Calculated properties

With r²SCAN with the coupling to phonons, we obtain for W3CoB3 (Cmcm) a r2SCAN Sommerfeld coefficient of 8.72 mJ/(mol K²). Calculations on monoclinic MoSi2O6 (C2/c) with Boltzmann equation in r²SCAN+U yield a relative contribution of phonon coherences to the lattice thermal conductivity at 300 K (BTE, r2SCAN+U) of 9.35 % and an average phonon linewidth-to-frequency ratio at 300 K from the Boltzmann transport equation with r2SCAN+U of 2.02 %. With r2SCAN meta-GGA, we obtain for cubic SnMn3H (Pm-3m) a rigidity modulus of 66 GPa and a Young's modulus (Y) of 158 GPa. Calculations on hexagonal LaHCl2 (P63/mmc) with the Bethe-Salpeter equation for an X-ray absorption spectrum (on r²SCAN's bands) yield a BSE absorption cross-section at the first Cl K-edge peak of 0.19 Mb.